crystal, space group, system, theory, remark, result
a-In–Ga–Zn–O with cation ratio In:Ga:Zn = 2:3:1, -, "O atom (neighbours Ga at 1.87 Å (which has 4 O), Zn at 2.03 Å (4 O), In at 2.19 Å (4 O); 2.61 Å from the defect) at interstitial H (charge -1; as H on metal; nearest metals Ga at 1.6 Å, In at 1.9 Å, Ga at 2.9 Å, In at 3.3 Å and Ga at 3.4 Å)", r2SCAN ΔSCF, "not checked against measurements; a learned potential made the glass; usually not the lowest form at this charge; includes a lasting rearrangement of the glass; without the cell's charged background, about 0.2 eV higher per unit of positive charge", O 1s XPS binding energy shift vs. the mean over O atoms in the defect-free film -0.43 eV
H-decorated N_Si near the (001) Si–Si₄O₅N₂ interface, -, 2.1 Å from interface 1 on the Si side, r²SCAN, one site in one model; one charge is only metastable; the passivant doesn't stay bonded at the defect; includes a wider rearrangement of the stack; the same calculation in HSE06 missed its lab check, Fermi energy relative to the Si VBM at which charge states +1 and 0 are equally stable -0.99 eV
PtSi, Pnma, "MnP-type structure, axes b < a < c, in shear on (010) along [100], other stresses relaxed", r²SCAN, "not checked against measurements; in r2SCAN the structure is unstable, or nearly so, even before it's strained; another distortion may set in much earlier; the structure may change to another form before the highest stress; earlier instabilities weren't tested; the crystal gives way abruptly", engineering shear strain at peak shear stress 42 %
Pd₂Si, P6̄2m, "point defect Cu_{Pd}, most stable of the symmetry-inequivalent sites, chemical-potential limits from the pure elements or the onset of spontaneous vacancies, other compounds neglected", PBEsol on r2SCAN geometries, not checked against measurements, "defect formation energy of dissolved Cu, Pd-rich chemical potentials, bulk Cu reference 0.89 eV; defect formation energy of dissolved Cu, Si-rich chemical potentials, bulk Cu reference -0.25 eV"
an O vacancy with 2 N in place of 2 O beside it near the interface of amorphous SiO2 on β-Ga2O3(-201), -, 1.0 Å into the β-Ga2O3 from interface 1, r²SCAN, one site in one model; involves a charge at which two N have bonded as N2 or its anion; the defect moves or rebonds away from this site; includes a wider rearrangement of the stack; the same calculation in HSE06 missed its lab check, (+4/+1) charge transition level above the VBM of β-Ga₂O₃ 1.22 eV
amorphous indium gallium oxide with an atomic In:Ga ratio of 2:1, -, "O atom (bonded to 2 In and 2 Ga; 2.22 Å from the defect) at an O vacancy holding two H (charge +2; as one H on metal and a hydroxyl; the missing O was bonded to 1 In and 2 Ga; nearest metals Ga at 1.8 Å, Ga at 2.0 Å, In at 2.6 Å, In at 3.3 Å and In at 3.3 Å)", HSE06 on r2SCAN geometries, such values missed their lab check; a learned potential made the glass; includes a lasting rearrangement of the glass, C_Q(¹⁷O) 1.63 MHz
reaction Ir(cod)(Cp)* + O* → Ir(cyclo[CCH2CH2CHCHCH2CH2CH])(Cp)* + OH* on Ir(111) precovered with 7.4 O per nm², -, "1.61 nm² cell, cod: 1,5-cyclooctadiene", RPBE//rev-vdW-DF2, "the barrier may be too high, as the path starts above the reactants' lowest state", activation barrier from reactants adsorbed at infinite separation 1.16 eV
Ge, -, "point defect Mn_{Ge}, charge q = 0, 2S = 3, n_def = 1×10²⁰ cm⁻³", HSE06 (partly with r2SCAN force constants) + T-matrix and Boltzmann transport, "the same calculation in r2SCAN missed its lab check; leaves out scattering by the defect's spin or reorientation; from a small supercell, whose images affect the defect strongly", κ_L reduction at 300 K 54 %; additional thermal resistivity at 300 K 17 m K/kW
"SiH₃N(CH₃)₂* on Si-terminated RhSi(011) (MnP prototype, b < a < c) at a preadsorbed F coverage of 10.1 nm⁻²", -, slab cell with a surface area of 1.58 nm², r2SCAN+rVV10//rev-vdW-DF2, the same calculation in rev-vdW-DF2 missed its lab check on clean surfaces; the surface itself rearranges; the layer rearranges into a lower form than its reference; it may split as it lands; an adsorbed state may be short-lived; the layer has a lower arrangement that the search missed; may include a further rebuilding of the surface; it binds differently on the clean surface, "change in adsorbate binding energy from the clean surface (positive = weakened, negative = strengthened) 0.96 eV"
the aqueous cleavage of the In-O bond of [In(OH)3-OSi(OH)3]⁻ (a cluster model of a silicate of In) by H3PO4, -, "3 further explicit waters, etchant at 1 mol/L, a path on which the metal first binds the new group", ωB97M-V/SMD//B3LYP-D4, "this method missed its lab check; a structure keeps a stray imaginary mode; the metal has fewer neighbors than in many solids, so may react far more easily than its film; the metal may hold too few waters; ωB97M-V's barriers on metals are below measured ones; forms with a further bridge, which can be much lower, were left out", "gas-phase electronic contribution to ΔG‡ at 25 °C 17.5 kJ/mol; solvation part of ΔG_act (continuum model, T = 25 °C) 23.9 kJ/mol; zero-point component ΔE_ZPE of the Gibbs activation energy at 25 °C -3.8 kJ/mol"
HfZrO₄, Pc, "N_{O}-Ga_{Hf} pair, polar orthorhombic phase, Hf and Zr in alternate (001) planes, charge +1, spin 1/2, on the O site with 2 Hf and 1 Zr at a mean 2.11 Å, about C1 symmetry, nucleus: Hf with 7 O at 2.08 to 2.30 Å, 3.07 Å from the atom with the most spin", DD-PBE0 on HSE06 geometries, the isotropic part lacks core polarization, A_iso(¹⁷⁷Hf) 23.0 MHz; ¹⁷⁷Hf anisotropic hyperfine parameter b (A∥ = a + 2b) 2.26 MHz
Ga dangling bond with two As and one O back-bond near the Al₂O₃/cation-terminated In₀.₅Ga₀.₅As(001) interface, -, "0.5 Å into the In0.5Ga0.5As from interface 1, the upper cation-terminated (001) face of In0.5Ga0.5As against Al2O3, total charge 0, reaction: among the atoms of Ga-H + HCl, a step that breaks Cl-H and forms In-Cl, Al-O and H-H", RPBE, one path at one site in one model; the H2 is bound to the site; the start is hardly a minimum; not checked against measurements, initial-state energy relative to the isolated neutral passivated site and gas-phase HCl 0.79 eV